Simulation summary

## Hf$_2$IrCuSn$_2$ [I-42d], temperature: 600, bands: hse06, carriers: electrons, doping: 19
AMSET without the carriers' screening of phonons (r2SCAN's bands fitted to HSE06's, with spin-orbit coupling) results
μ$_e$ (AMSET, 600 K): 147 cm²/Vs
electron mobility μ$_e$ at 600 K along the second-highest-mobility axis (AMSET): 180 cm²/Vs
relative contribution of polar optical phonons to electron scattering in the pure crystal at 600 K: 99 %
inverse electron lifetime due to polar phonons in the impurity-free crystal at 600 K: 28.3 per ps
μ$_n$ from AMSET at 600 K and 10¹⁹ electrons/cm³: 121 cm²/Vs
σ (AMSET, n$_e$ = 10¹⁹ cm⁻³, T = 600 K): 243 S/cm

## RbAgSe$_2$ [P4/mbm]
r2SCAN+rVV10 results
volume per atom: 29.1 Å^3/atom